| crystal | space group | method | result |
|---|---|---|---|
| CsKCaBr4 | No. 107 | r²SCAN+rVV10 | mean Bader charge (Cs) 0.85 e; mean Bader charge (K) 0.89 e; mean Bader charge (Ca) 1.54 e; mean Bader charge (Br) -0.82 e |
| Ag2ZnIn | No. 123 | r²SCAN | mean Bader charge (Ag) -0.28 e; mean Bader charge (Zn) 0.33 e; mean Bader charge (In) 0.24 e |
| thallium(I) arsenate (Tl3AsO4) | No. 173 | r²SCAN | mean Bader charge (Tl) 0.73 e; mean Bader charge (As) 2.75 e; mean Bader charge (O) -1.23 e |
| CsCdRhF6 | No. 74 | r²SCAN | mean Bader charge (Cs) 0.95 e; mean Bader charge (Cd) 1.52 e; mean Bader charge (Rh) 1.69 e; mean Bader charge (F) -0.69 e |
| HfCu3 | No. 59 | r²SCAN | mean Bader charge (Hf) 1.62 e; mean Bader charge (Cu) -0.54 e |
| La2Ir3PtAs4 | No. 115 | r²SCAN | mean Bader charge (La) 1.63 e; mean Bader charge (Ir) -0.74 e; mean Bader charge (Pt) -0.64 e; mean Bader charge (As) -0.10 e |
| Rb5Ce2F12 | No. 12 | r²SCAN+U | mean Bader charge (Rb) 0.91 e; mean Bader charge (Ce) 2.54 e; mean Bader charge (F) -0.80 e |
| Ti4Pd3Cu2 | No. 12 | r²SCAN | mean Bader charge (Ti) 1.22 e; mean Bader charge (Pd) -1.19 e; mean Bader charge (Cu) -0.67 e |
| SnBi | No. 12 | r²SCAN+rVV10 | mean Bader charge (Sn) 0.06 e; mean Bader charge (Bi) -0.06 e |
| K2PmDySe4 | P2/m | r²SCAN+rVV10 | mean Bader charge (K) 0.80 e; mean Bader charge (Pm) 1.88 e; mean Bader charge (Dy) 1.90 e; mean Bader charge (Se) -1.34 e |
| C16H4F10N4 | No. 2 | r²SCAN+rVV10 | mean Bader charge (C) 0.69 e; mean Bader charge (H) 0.13 e; mean Bader charge (N) -1.23 e; mean Bader charge (F) -0.67 e |
| MnFe7 | Im-3m | r²SCAN | mean Bader charge (Mn) 0.24 e; mean Bader charge (Fe) -0.03 e |
| alpha-RhBi4 | - | r²SCAN+rVV10 | mean Bader charge (Rh) -0.65 e; mean Bader charge (Bi) 0.16 e |
| Ti2RuRh9 | No. 123 | r²SCAN | mean Bader charge (Ti) 1.56 e; mean Bader charge (Ru) 0.24 e; mean Bader charge (Rh) -0.37 e |
| TiVPt2 | P4/mmm | r²SCAN | mean Bader charge (Ti) 1.39 e; mean Bader charge (V) 1.15 e; mean Bader charge (Pt) -1.27 e |
| DyCuAl | No. 189 | r²SCAN | mean Bader charge (Dy) 1.43 e; mean Bader charge (Cu) -1.75 e; mean Bader charge (Al) 0.32 e |